Calculated properties

CuPt-ordered In0.5Ga0.5As (#160); PBEsol; ρ_calc: 5.450 g/cm^3; average nearest-neighbor distance ⟨d_NN⟩: 2.500 Å; lattice parameter along the a axis: 4.156 Å; cell parameter along the c axis: 20.43 Å; average nearest-neighbor distance at the 4-coordinate As site: 2.550 Å
FeCoNiAl (P4mm), +3% shear strain between [100] and [001]; PBEsol; density of electronic states g(E) within roughly 0.2 eV on either side of the Fermi level: 0.914 states/eV per atom; Fermi velocity averaged over the Fermi surface: 2.296 10⁵ m/s; spin polarisation near the Fermi level: -59.61 %; largest on-site spin moment: 2.749 μ_B; E(ε) − E(0): 3.998 meV atom⁻¹; τ_shear: 3.777 GPa
Sc2O2Te (#139); SevenNet-0 (machine-learned potential) (remark: without LO-TO splitting); maximum zone-center phonon frequency (no LO-TO splitting): 452 cm-1
fluorite CdF2 (#225), uniaxially strained by -1.5% along [110]; HSE06@PBE; theoretical bandgap energy: 5.11 eV [observed: unstrained CdF2 (Fm-3m): band gap 8.0 eV (approximate value)]